First-principles data

rhombohedral cuprous chromite (space group R-3m); PBE+D3 (remark: the highest of several in any direction); zone-center LO phonon frequency 718 cm^-1
double perovskite Cs2NaFeCl6 (space group Fm-3m); PBE+D3 (remark: the highest of several); zone-center LO phonon frequency 279 cm^-1
tetragonal calcium tungstate (space group I41/a); DFT-LDA (remark: the highest of several in any direction); zone-center LO phonon frequency 899 cm^-1
scheelite-type barium tungstate (space group I41/a); GGA-PBEsol (remark: the highest of several in any direction); zone-center LO phonon frequency 886 cm^-1
orthorhombic potassium chromate (space group Pnma); BLYP (remark: it relaxed far from the starting structure; the highest of several in any direction); zone-center LO phonon frequency 933 cm^-1
spinel ZnCr2S4 (space group Fd-3m); r²SCAN, with HSE06's ε∞ (remark: the highest of several); zone-center LO phonon frequency 395 cm^-1
geikielite (MgTiO3) (space group R-3); HSEsol (remark: the highest of several in any direction); zone-center LO phonon frequency 841 cm^-1
rock salt indium monotelluride; HSE06+D3 (remark: the same as its TO mode, since it is a metal in this method); zone-center LO phonon frequency 96.5 cm^-1
trigonal lithium hexafluorozirconate (space group P-31m); PBE0 (remark: the highest of several in any direction); zone-center LO phonon frequency 628 cm^-1
chalcopyrite copper iron sulfide; HSEsol (remark: the highest of several in any direction); zone-center LO phonon frequency 405 cm^-1
chalcopyrite AgGaS2 (space group I-42d); HSE (remark: the highest of several in any direction); zone-center LO phonon frequency 394 cm^-1
monoclinic potassium lutetium tungstate (space group C2/c); r²SCAN+rVV10 (remark: the highest of several in any direction); zone-center LO phonon frequency 948 cm^-1
NaCl-type silver fluoride; vdW-DF2 (remark: the same as its TO mode, since it is a metal in this method); zone-center LO phonon frequency 158 cm^-1; vs expt.: zone-centre LO phonon 9.6 THz (NaCl structure)
orthorhombic potassium thioantimonate (space group Cmc21); GGA-PBEsol (remark: the highest of several in any direction); zone-center LO phonon frequency 378 cm^-1
LiYF4 (space group I41/a); HSE (remark: the highest of several in any direction); zone-center LO phonon frequency 575 cm^-1
δ-titanium nitride; PBE0 (remark: the same as its TO mode, since it is a metal in this method); zone-center LO phonon frequency 549 cm^-1
layered LiCoO2 (space group R-3m); r²SCAN+D4 (remark: the highest of several in any direction); zone-center LO phonon frequency 691 cm^-1
CdO (space group Fm-3m); optB88-vdW (remark: the same as its TO mode, since it is a metal in this method); zone-center LO phonon frequency 247 cm^-1; vs expt.: zone-centre LO phonon 65.5 meV
corundum-type chromia; r²SCAN+D3 (remark: the highest of several in any direction; with HSE06's ε∞); zone-center LO phonon frequency 754 cm^-1
monoclinic CuBa2TeO6 (space group C2/m); r²SCAN (remark: the highest of several in any direction; with HSE06's ε∞); zone-center LO phonon frequency 720 cm^-1
orthorhombic cesium sulfate (space group Pnma); HSEsol (remark: the highest of several in any direction); zone-center LO phonon frequency 1198 cm^-1
stibnite Sb2S3 (space group Pnma); r²SCAN0 (remark: the highest of several in any direction); zone-center LO phonon frequency 376 cm^-1
tetragonal tungsten oxytetrachloride (space group I4); r²SCAN+rVV10 (remark: the highest of several in any direction); zone-center LO phonon frequency 919 cm^-1
wittichenite (Cu3BiS3); GGA-PBEsol (remark: it relaxed far from the starting structure; the highest of several in any direction); zone-center LO phonon frequency 351 cm^-1
β-Mo2Bi2O9; RPBE (remark: the highest of several in any direction); zone-center LO phonon frequency 917 cm^-1
scheelite-type calcium molybdate (space group I41/a); r²SCAN+rVV10 (remark: the highest of several in any direction); zone-center LO phonon frequency 920 cm^-1
chalcopyrite CuGaS2 (space group I-42d); r²SCAN+D4 (remark: the highest of several in any direction); zone-center LO phonon frequency 396 cm^-1
cubic perovskite barium zirconate; r²SCAN+D3 (remark: the highest of several); zone-center LO phonon frequency 701 cm^-1
trigonal rubidium iron molybdate (space group P-3m1); r²SCAN+rVV10 (remark: the highest of several in any direction; with HSE06's ε∞); zone-center LO phonon frequency 970 cm^-1
rock salt ytterbium monosulfide (space group Fm-3m); BLYP (remark: the same as its TO mode, since it is a metal in this method); zone-center LO phonon frequency 184 cm^-1; vs expt.: zone-centre LO phonon 276 cm⁻¹ (77 K, IR)
cubic cobalt(II,III) oxide (space group Fd-3m); PBE+D3 (remark: D3 may have made this false; the highest of several); zone-center LO phonon frequency 604 cm^-1
cubic potassium tantalate (space group Pm-3m); revPBE (remark: the highest of several); zone-center LO phonon frequency 739 cm^-1